Relaxed structures from a DFT study of one Zr atom on free-standing monolayer 1T-HfSe2 with two Se vacancies, one in each face and as close as they can be

They can include metastable forms and reference structures, such as a clean host or a free molecule. Learned potentials proposed many of the starting structures, and made any amorphous part.

A slab (Hf16Se30Zr), relaxed in r2SCAN+rVV10:
47
Lattice="15.019 0 0 -7.5095 13.0068 0 0 0 17" pbc="T T F"
Se 0.946 2.729 6.713
Se -4.672 12.476 6.715
Se 4.689 2.72 6.844
Se 12.133 2.708 6.755
Se 10.299 5.949 6.804
Se -0.949 5.964 6.79
Se 2.866 5.99 6.824
Se -2.824 9.208 6.798
Se 8.395 9.167 6.769
Se -0.887 12.501 6.821
Se 8.431 2.707 6.898
Se 6.554 5.961 6.893
Se 0.984 9.248 6.861
Se 4.72 9.343 6.965
Se 2.949 12.434 6.953
Hf -0.939 1.734 8.201
Hf -6.463 11.334 8.197
Hf 2.796 1.621 8.296
Hf 0.941 4.894 8.322
Hf -0.942 8.116 8.327
Hf 10.326 8.091 8.35
Hf -2.785 11.378 8.321
Hf 10.321 1.639 8.422
Hf 12.165 4.881 8.352
Hf 2.816 8.09 8.423
Hf 6.578 8.104 8.424
Hf 0.904 11.398 8.429
Hf 6.565 1.627 8.461
Hf 4.68 4.863 8.459
Hf 8.434 4.867 8.456
Hf 4.568 11.316 8.711
Se 4.58 0.519 9.911
Se -0.885 3.684 9.891
Se 2.741 3.71 9.924
Se 0.912 7.015 9.922
Se -2.811 7.051 9.926
Se -0.972 10.29 9.927
Se -4.754 10.392 9.886
Se 8.443 0.548 10.011
Se 12.252 0.635 10.029
Se 6.568 3.79 10.023
Se 10.36 3.814 9.979
Se 4.694 7.045 10.012
Se 8.48 7.066 9.97
Se 6.683 10.316 10.037
Se 2.762 10.261 10.132
Zr 7.285 12.899 10.287

A slab (Hf16Se30Zr, net moment 2 μB), relaxed in r2SCAN+rVV10:
47
Lattice="15.019 0 0 -7.5095 13.0068 0 0 0 17" pbc="T T F"
Se -4.621 12.409 6.469
Se 0.865 2.714 6.78
Se 4.752 2.727 6.759
Se 10.293 5.949 6.801
Se -0.965 5.959 6.834
Se 2.837 5.953 6.815
Se -2.793 9.218 6.779
Se 8.457 9.188 6.76
Se -0.899 12.48 6.775
Se 8.486 2.716 6.864
Se 12.236 2.668 6.864
Se 6.539 5.985 6.868
Se 0.961 9.22 6.875
Se 4.67 9.303 6.935
Se 2.868 12.438 6.968
Hf 2.782 1.441 8.127
Hf -6.295 11.419 8.245
Hf 0.981 4.873 8.347
Hf -4.714 8.193 8.317
Hf -0.997 8.153 8.337
Hf -2.883 11.45 8.321
Hf 6.502 1.624 8.358
Hf 4.704 4.804 8.43
Hf 8.428 4.89 8.42
Hf 12.134 4.986 8.363
Hf 2.772 8.025 8.428
Hf 6.609 8.156 8.401
Hf 0.782 11.398 8.404
Hf 10.261 1.641 8.471
Hf -0.961 1.868 8.453
Hf 4.398 11.217 8.677
Se 6.701 10.552 9.752
Se 12.365 0.527 9.89
Se 4.67 0.612 9.947
Se 2.738 3.612 9.862
Se 0.904 7.01 9.941
Se -1.041 10.318 9.948
Se 8.435 0.539 9.991
Se -0.922 3.831 9.995
Se 6.565 3.785 9.981
Se 10.323 3.827 9.975
Se 4.714 7.035 9.96
Se -2.825 7.052 9.951
Se 8.457 7.088 9.958
Se -4.683 10.28 9.967
Se 2.655 10.2 10.121
Zr -5.211 12.76 10.53

A slab (Hf16Se30Zr, net moment 2 μB), relaxed in r2SCAN+rVV10:
47
Lattice="15.019 0 0 -7.5095 13.0068 0 0 0 17" pbc="T T F"
Se 0.922 2.683 6.69
Se 4.755 2.748 6.727
Se 12.111 2.71 6.732
Se -0.968 5.948 6.748
Se 8.4 9.137 6.732
Se -2.845 9.199 6.747
Se -4.728 12.468 6.69
Se 8.443 2.708 6.817
Se 2.855 5.987 6.765
Se 6.564 5.962 6.817
Se 10.315 5.958 6.767
Se 0.958 9.227 6.8
Se -0.899 12.49 6.765
Se 4.699 9.329 6.882
Se 2.918 12.416 6.881
Hf 2.93 1.694 8.142
Hf -0.982 1.742 8.184
Hf -6.493 11.289 8.184
Hf 0.932 4.897 8.265
Hf 12.147 4.884 8.336
Hf -0.959 8.12 8.283
Hf 10.301 8.082 8.336
Hf -2.804 11.369 8.265
Hf 6.624 1.623 8.385
Hf 10.333 1.618 8.38
Hf 4.715 4.928 8.385
Hf 8.433 4.871 8.388
Hf 2.808 8.101 8.352
Hf 6.566 8.144 8.38
Hf 0.908 11.392 8.352
Hf 4.554 11.303 8.646
Se 4.583 0.546 9.822
Se 2.762 3.7 9.822
Se -0.884 3.696 9.859
Se 6.566 3.793 9.942
Se 10.332 3.804 9.935
Se -2.816 7.048 9.894
Se 0.905 7.011 9.867
Se 8.459 7.049 9.935
Se -0.988 10.289 9.867
Se -4.753 10.397 9.858
Se 8.417 0.527 9.96
Se 12.233 0.633 9.954
Se 4.663 7.03 9.96
Se 6.663 10.281 9.954
Se 2.739 10.255 10.068
Zr 7.168 12.812 10.31

A slab (Hf16Se30Zr), relaxed in r2SCAN+rVV10:
47
Lattice="15.019 0 0 -7.5095 13.0068 0 0 0 17" pbc="T T F"
Se 11.86 2.937 6.699
Se 8.471 8.809 6.702
Se 10.197 5.891 6.893
Se 8.323 2.696 7.016
Se 2.793 5.897 7.048
Se 6.494 5.865 7.017
Se -0.919 5.962 7.036
Se -2.808 9.233 7.037
Se 0.92 9.205 7.002
Se 4.675 9.214 6.974
Se -1.009 12.481 7.048
Se 2.805 12.452 6.973
Se 4.7 2.716 7.1
Se 0.909 2.533 7.289
Se -4.865 12.529 7.292
Hf 10.243 1.697 8.447
Hf -1.392 2.466 8.386
Hf 6.588 8.026 8.449
Hf -6.073 10.572 8.393
Hf 2.764 8.064 8.524
Hf 0.854 11.373 8.523
Zr 0.167 0.099 8.618
Hf 8.451 4.882 8.62
Hf 12.055 5.103 8.568
Hf 10.445 7.892 8.569
Hf -0.977 8.11 8.573
Hf 4.419 11.225 8.574
Hf 6.624 1.623 8.731
Hf 3.05 1.763 8.748
Hf 4.716 4.928 8.731
Hf 0.919 4.976 8.712
Hf -2.743 11.318 8.714
Se 12.545 0.567 9.718
Se 6.759 10.585 9.721
Se 10.304 3.76 10.114
Se 8.406 7.047 10.115
Se 8.548 0.537 10.16
Se 6.577 3.8 10.246
Se 0.96 7.113 10.191
Se 4.736 7.138 10.16
Se -0.87 10.285 10.191
Se 2.788 10.284 10.19
Se 4.708 0.506 10.281
Se 2.79 3.827 10.281
Se -1.019 4.056 10.297
Se -2.743 7.089 10.279
Se -4.506 10.099 10.301
